{"compound": "PdSe2", "space_group": "Pa-3", "system": "neutral Pd vacancy defect, 24-atom supercell", "method": "DFT-PBEsol", "mean outward NN displacement Δr around the defect [angstrom]": -0.002, "largest displacement magnitude among host-lattice atoms [angstrom]": 0.075}
{"compound": "SrNi2Ge2", "space_group": "I4/mmm", "system": "(101) surface, 3.8 Å film", "method": "DFT-PBE", "electronic DOS in a window of about ±0.2 eV centered on the Fermi energy [states/eV per atom]": 0.385}
{"compound": "AlGa4As5", "space_group": "Imm2", "system": "(100) surface, 8.1 Å thin film", "method": "DFT-r2SCAN", "electron affinity [eV]": 3.9}
{"compound": "K2HCl", "space_group": "R-3m", "method": "DFT-PBE", "minimum optical phonon frequency ω_min at the Γ point (imaginary modes negative) [cm^-1]": 87.77}
{"compound": "AlFe", "space_group": "Pm-3m", "system": "(110) surface, 10.2 Å thin film", "method": "optB86b-vdW", "work function [eV]": 4.7}
{"compound": "HfZrSe4", "space_group": "P-3m1", "method": "DFT-PBEsol", "theoretical highest occupied to lowest unoccupied eigenvalue gap [eV]": 0.043}
{"compound": "hR6-CaSi2", "experiment": "formation enthalpy -151.04 kJ/mol", "method": "PBE+D3(BJ)", "remark": "doubtful: it includes the strain energy of another functional's geometry", "ΔHf [eV per atom]": -0.4}
{"compound": "LiSnSb", "space_group": "Cmc21", "system": "(100) surface, 6.4 Å film", "method": "DFT-PBEsol", "mean nearest-neighbour (NN) spacing [angstrom]": 2.855, "slab thickness d between the centres of the outermost atoms [angstrom]": 4.686, "minimum interatomic distance [angstrom]": 2.780}
{"compound": "ZnMg4O5", "space_group": "Immm", "method": "rigid-ion Morse (force field)", "V/N [Å³ per atom]": 9}
{"compound": "PdCo", "space_group": "R-3m", "system": "(10-10) surface, 6.1 Å thin film", "method": "DFT-PBE", "net spin moment [μB per atom]": 1.1}
{"compound": "PtS2", "space_group": "P-3m1", "system": "sheet, 1 layer", "method": "PBE+D3(BJ)", "mean nearest-neighbour (NN) spacing [angstrom]": 2.390, "vertical distance between the top and bottom atoms [angstrom]": 2.483, "cell parameter a [angstrom]": 3.537}
{"compound": "Al6Cu2Ru", "space_group": "P-3m1", "system": "Fe atom occupying a Ru lattice site, 1 out of 4", "method": "DFT-PBE", "cell parameter a [angstrom]": 4.068, "cell length c [angstrom]": 10.29, "⟨dNN⟩ (dopant site, 8-fold coordination) [angstrom]": 2.476, "change in cell volume per atom [%]": -0.699}
{"compound": "In2Cu3ScO6", "space_group": "C2/m", "system": "(010) surface, 14.8 Å thin film", "method": "r²SCAN+rVV10", "surface energy [J m⁻²]": 1.2}
{"compound": "In2TeSe", "space_group": "Pmn2_1", "system": "sheet, 1-layer-thick film", "method": "HSEsol", "theoretical Eg [eV]": 2.1}
{"compound": "Ge8S2Te5Se", "system": "sheet", "method": "DFT-PBEsol", "mean nearest-neighbour (NN) spacing [angstrom]": 2.564, "vertical distance between the top and bottom atoms [angstrom]": 3.103, "cell parameter a [angstrom]": 8.091, "cell length b [angstrom]": 8.357, "average distance between Se and its 3 nearest neighbours [angstrom]": 2.591, "average distance between Te and its 3 nearest neighbours [angstrom]": 2.795}
{"compound": "AlIn2Cu3O6", "space_group": "C2/m", "method": "MACE-MPA-0+D3(BJ) (machine-learned potential)", "minimum optical phonon frequency ω_min at the Γ point (imaginary modes negative) [cm^-1]": 77.30}
{"compound": "2H-SiC", "system": "(10-10) surface, H-passivated thin film, t = 10.7 Å", "method": "DFT-PBEsol", "surface energy γ relative to the bulk crystal and gas-phase H2 [J m⁻²]": 0.010}
{"compound": "SnSSe", "space_group": "C2/m", "system": "sheet, layer count 2", "method": "DFT-HSE06", "theoretical minimum vertical band gap [eV]": 1.798}
{"compound": "Sc2PBrCl2", "space_group": "P4/mmm", "method": "PBE+rVV10L", "remark": "doubtful: it includes the strain energy of another functional's geometry", "ΔH_mix relative to Sc2PBr3 (P4/mmm) and Sc2PCl3 (P4/mmm) [meV/atom]": 23.54}
{"compound": "NiCo", "space_group": "R-3m", "system": "(10-10) surface, 4.2 Å thin film", "method": "DFT-PBEsol", "theoretical Eg [eV]": 0.0}
{"compound": "SnZnBr6", "space_group": "R3", "system": "sheet, layer count 3", "method": "PBE+D3", "electron affinity [eV]": 5.6}
{"compound": "AlRu2Nb", "space_group": "P4/mmm", "system": "(110) surface, 4.3 Å thin film", "method": "DFT-PBE", "work function [eV]": 4.5}
{"compound": "GaN", "system": "(10-10) film, ~11 Å thick", "method": "DFT-PBE", "cell parameter a [angstrom]": 3.219, "cell length b [angstrom]": 5.244, "mean nearest-neighbour (NN) spacing [angstrom]": 1.911, "vertical distance between the top and bottom atoms [angstrom]": 9.257}
{"compound": "L11 AgPt", "system": "(10-10) surface, 6.5 Å thin film", "method": "WC", "remark": "doubtful: it includes the strain energy of another functional's geometry", "surface energy [J m⁻²]": 1.6}
{"compound": "As2Se3", "space_group": "R-3m", "system": "sheet, 1-layer-thick film", "method": "DFT (LDA)", "electron affinity [eV]": 4.6}
{"compound": "MnGeCl6", "space_group": "R3", "method": "rev-vdW-DF2", "cell parameter a [angstrom]": 6.163, "cell length c [angstrom]": 17.19, "calculated density [g/cm^3]": 2.999, "mean nearest-neighbour (NN) spacing [angstrom]": 2.353, "avg. interlayer spacing [angstrom]": 5.729}
{"compound": "In2AlP3", "space_group": "Cc", "system": "(010) surface, 10.5 Å film", "method": "HSE06@PBE", "theoretical Eg [eV]": 2.2}
{"compound": "anatase-type ZrO2", "space_group": "I4_1/amd", "experiment": "ZrO2 (monoclinic, P21/c): formation enthalpy -258.5 kcal/mol, or -3.737 eV/atom (298 K)", "method": "PW91", "remark": "doubtful: it includes the strain energy of another functional's geometry", "ΔHf [eV per atom]": -3.5}
{"compound": "NiAs-type SnAu", "system": "(10-10) surface, 7.5 Å thin film", "method": "PET-MAD-S 1.6 (machine-learned potential)", "surface energy [J m⁻²]": 0.7}
{"compound": "SnSi2Ge3", "space_group": "P3m1", "system": "(11-20) surface, H-passivated thin film, t = 6.1 Å", "method": "DFT (LDA)", "electron affinity [eV]": 3.4}
{"compound": "BiSbSeTe2", "space_group": "R3m", "system": "sheet, 3 layers", "method": "DFT (LDA)", "remark": "doubtful", "electron affinity [eV]": 4.9}
{"compound": "Al2CuIr", "space_group": "P4/mmm", "system": "(110) surface, 8.4 Å thin film", "method": "DFT-PBEsol", "work function [eV]": 4.9}